compound & space group & case & expt. & theory & remark & result \\
\hline
KLiTaNbS$_6$ & R3, No. 146 & - & - & SevenNet-0+D3(BJ) (machine-learned potential) & - & lowest q = 0 optical phonon frequency ν$_{opt}$ (minus sign if imaginary) 32.92 cm⁻¹ \\
Sn$_2$GeSiS$_8$ & Cmm2, No. 35 & - & - & PBEsol & - & formation energy from the elements -0.23 eV/atom \\
pyrochlore lutetium hafnate & Fd$\bar{3}$m, No. 227 & - & - & PBE & doubtful & m$_h$* (harmonic average over directions) 1.181 m0 \\
Ni$_2$Ge (dinickel germanide) & P6$_3$/mmc, No. 194 & +1% biaxial strain in the (0001) plane & - & WC & - & volume per atom 11.7 Å3/atom \\
Ga$_3$AlN$_4$ & P3m1, No. 156 & - & - & GFN1-xTB (tight binding) & without LO-TO splitting & maximum zone-center phonon frequency (no LO-TO splitting) 521 cm⁻¹ \\
CrSi$_2$ (chromium disilicide) & I4/mmm, No. 139 & - & CrSi2 (P6222): formation enthalpy = -80 kJ/mol, or -0.276 eV/atom (298 K) & MACE-MPA-0 (machine-learned potential) & - & formation energy from the elements -0.32 eV/atom \\
SrCoOTe & Cmcm & - & - & PBEsol & - & ρ 5.814 g/cm3; ⟨d$_{NN}$⟩ 2.228 Å; lattice parameter a 4.526 Å; unit cell dimension b 19.57 Å; c-axis lattice parameter 3.744 Å; mean radius of the first coordination shell around the cobalt site 1.896 Å \\
InGaScAlO$_6$ & R3, No. 146 & -3% uniaxial strain along [0001] & - & PBE & - & lattice parameter a 5.259 Å; c-axis lattice parameter 13.50 Å; ρ 5.431 g/cm3; ⟨d$_{NN}$⟩ 1.976 Å; shortest center-to-vertex distance in the In coordination polyhedron 2.098 Å; longest In bond length in the first coordination shell 2.321 Å \\
Lu$_2$TaNbO$_8$ & C2, No. 5 & - & - & LAK & - & m$_h$* (harmonic average over directions) 1.813 m0 \\
ZrTiS4 & P-4m2 & - & - & PET-OMat-S (machine-learned potential) & - & volume per atom 19.7 Å3/atom \\
AlB$_3$N$_2$P$_2$ & P3m1, No. 156 & - & - & r2SCAN+D3(BJ) & - & electronic DOS in a window of about ±0.2 eV centered on the Fermi energy 0.155 states/eV per atom \\
SnTa$_4$C$_3$Ge$_2$ & P3m1, No. 156 & - & - & PET-MAD-S 1.6 (machine-learned potential) & doubtful: it relaxed to a cell whose proportions differ from the given one's by over 8% & volume per atom 17.3 Å3/atom \\